When ZnYKTe$_{3}$ (#63) is calculated with r2SCAN+rVV10, the theoretical bandgap energy is 1.7 eV.
When GaLi$_{5}$Ge$_{2}$O$_{8}$ (#4) is calculated with an optimally tuned hybrid with spin-orbit coupling, the theoretical bandgap energy is 6.7 eV.